DFT results

tantalum(IV) sulfide (TaS₂) (R3̄m), Na replacing Ta, 1/8 substitution / r2SCAN+D3(BJ) / energy of substitution: 2.19 eV
La₃AuGa₂ (110) (P4/mmm), film thickness 5.3 Å / WC / work function: 2.15 eV
ordered RbMg₀.₅Cd₀.₅F₃ (P4/mmm), Al replacing Cd, 1/4 substitution / MACE-MPA-0 (machine-learned potential) / energy of substitution: -4.16 eV
potassium hexafluoroiridate(V) (KIrF₆), (112̄0)-oriented film, slab thickness of about 8 Å, indexed in the ordered cell, F atoms nearest the surface replaced with Cl / r²SCAN / valence band maximum below the vacuum level: 7.15 eV
MgZn₂Al₂ (100) (I4/mmm), film thickness 11.6 Å / PBEsol / surface energy: 1.12 J m⁻²
ordered Cd₀.₂₅Hg₀.₇₅Se (I4̄2m) / LDA / formation enthalpy: -0.30 eV/atom
In₃Ga₂AlN₆ (P2), C replacing N (next to 2 Ga and 2 In), 1/12 substitution / M06-2X (remark: doubtful) / computed max. energy gap near EF: 1.551 eV / net spin magnetization integrated over the cell: 1 μ_B / largest on-site spin moment: 0.349 μ_B
Sc₂NiIn₂Sn₄ (110) (Cmmm), film thickness 12.4 Å / r²SCAN / D(E) averaged from about 0.2 eV below to about 0.2 eV above EF: 0.470 states/eV per atom
Fe₂CoPdNi₂, (100)-oriented film, slab thickness of about 11 Å, indexed in the ordered cell, Ni atoms nearest the surface replaced with Au / BLYP / D(E) averaged from about 0.2 eV below to about 0.2 eV above EF: 0.852 states/eV per atom / spin polarisation near the Fermi level: -62.52 % / largest on-site spin moment: 3.086 μ_B
CrMoFe (Cmmm) / MACE-MPA-0 (machine-learned potential) / θD from elastic constants: 472.6 K
Ca2PtAs2 (C2/m) / r²SCAN / minimum interatomic distance: 2.460 Å
Zr₅AlSb₃ (P6₃/mcm), neutral Zr on the Al site, periodic cell with 36 atoms / HSEsol / D(E) averaged from about 0.4 eV below to about 0.4 eV above EF: 0.439 states/eV per atom
In₃Au₃PdSn₂ (P3m1), neutral In vacancy defect (6-fold site), periodic cell with 36 atoms / r²SCAN / average outward breathing displacement of the defect's nearest neighbours: -0.373 Å / greatest distance moved by any host atom: 1.954 Å
Fe₅Sn (P3̄m1) / PBEsol / formation enthalpy: 0.04 eV/atom
C15 ZrMo₂, neutral Zr on the Mo site, supercell of 24 atoms, under zirconium-rich conditions / HSE06 (remark: doubtful: it includes the strain energy of another functional's geometry) / E_f: 0.59 eV
PtAg₃ (311) (Pm3̄m), film thickness 4.8 Å / PET-MAD-S 1.6 (machine-learned potential) / surface energy: 1.27 J m⁻²